Calculated properties

| formula | system | theory | average AIM (Bader) charge of Ga [e] | average AIM (Bader) charge of N [e] | average AIM (Bader) charge of P [e] |
|---|---|---|---|---|---|
| zincblende GaN with 2.08% of the anion sites occupied by P | Ga<sub>48</sub>PN<sub>47</sub> cell at its equilibrium lattice parameters | r2SCAN+rVV10 | 1.64 | -1.65 | -1.08 |